Computed values

HfTiS₂ (Imm2) by RPA@r²SCAN → energy relative to the composition-weighted average of TiS and HfS in their P6̄m2 forms 10.73 meV/atom
SrSiO3 (Pna21), (010) surface, 22.5 Å film by LDA → calculated minimum direct band gap 3.932 eV
HfFe4Pd (F-43m), neutral Pd-on-Hf antisite, 24-atom cell by r2SCAN → avg. 1NN radial relaxation around the defect (+ outward, − inward) -0.017 Å, largest atomic shift in the host crystal 0.022 Å
calcium wolframate (C2/c), Lu replacing Ca (Lu_Ca), 1 of 4 replaced by r2SCAN → substitution energy E_sub 0.4 eV
LaPt₃Al₂(110) slab (Cmcm), t_film = 12.7 Å by r2SCAN → avg. NN distance r_NN 2.546 Å, film thickness t from the outermost nuclear positions 12.37 Å, smallest interatomic separation 2.428 Å
Ga₂Al₃P₂Sb₃ (R3m), neutral P monovacancy (V_P) (site 2 of 2), 40-atom simulation cell by LDA (remark: doubtful) → total magnetic moment per cell 0.002 μB, maximum local spin moment 0.000 μB
NaBaHgBi (F4̄3m), neutral Na on the Hg site (Na_Hg), 32-atom host supercell, chemical potentials taken from the elemental phases by MACE-MPA-0 (machine-learned potential) → defect formation enthalpy ΔH_f 0.4 eV
HfNH (F-43m), (110) surface, 7.0 Å film by HSE06 → calculated minimum direct band gap 2.812 eV